{"formula": "amorphous InGaZnO4 of low density (4.75 g/cm³)", "case": "Ga atom (bonded to 4 O; 3.94 Å from the defect) at an O vacancy holding one H (charge +1; as H on metal; the missing O was bonded to 1 Ga and 2 Zn; nearest metals Ga at 1.8 Å, Zn at 2.1 Å, Zn at 2.8 Å, In at 3.1 Å and Ga at 3.7 Å)", "xc": "LAK on r2SCAN geometries", "remark": "such values missed their lab check; a learned potential made the glass; the sign means little, as η is near 1", "C_Q(⁷¹Ga) [MHz]": 10.5}